Computed values

Task: estimate the r2SCAN+rVV10 result for CrZrSe3F (P3m1) (remark: the magnetic order is undecided).
Answer: magnetic moment per atom 0.50 Bohr magnetons per atom

Task: estimate the r2SCAN+rVV10 result for GaS2 (Ima2).
Answer: magnetic moment per atom 0.00 Bohr magnetons per atom

Q: What does r2SCAN give for Fe3CoIr2 (Cmmm)?
A: The magnetic moment per atom is 2.12 Bohr magnetons per atom.

Q: What does r2SCAN give for Ti9Sn2Si2C6 (R-3m)?
A: The magnetic moment per atom is 0.00 Bohr magnetons per atom.